{"compound": "Co(0001) (clean surface)", "system": "reaction Hf(NMe2)4 → C8H23HfN4* + H* (by C-H scission; Hf(NMe2)4 = tetrakis(dimethylamido)hafnium) at a full inhibitor layer of acetic acid (bound by AcOH → C2H3O2* + ½ H2; 6.8 per nm²), 1.47 nm² surface unit cell, gas-phase pressure of 10 Pa", "method": "transition-state theory on rev-vdW-DF2//r2SCAN+rVV10", "remark": "not checked against measurements; the inhibitors move aside, over an unknown barrier; with estimated vibrations", "Arrhenius Ea of the reaction from the adsorbed state at 250 °C [eV]": 1.95, "log10(k/s⁻¹) from the adsorbed state at 250 °C": -8.9, "log10 of the reaction probability at 250 °C": -23.7}
{"compound": "HfO₂:(Nb,N) in the polar Pca2₁ phase, 6.25% cation-site Nb and 3.12% anion-site N", "system": "zero pressure, single Hf₃₀Nb₂O₆₂N₂ SQS realization, uniform (no nucleation or domain walls) switching via Pbcm with through-plane O displacement past the cations", "method": "r²SCAN", "remark": "the same calculation in r2SCAN+rVV10 missed its lab check; real films switch at far lower fields", "forward-switching intrinsic Ec, from the steepest gradient of the energy–polarization path [MV/cm]": 17.9, "ideal coercive field from the steepest point of the switching energy profile, backward [MV/cm]": 17.8}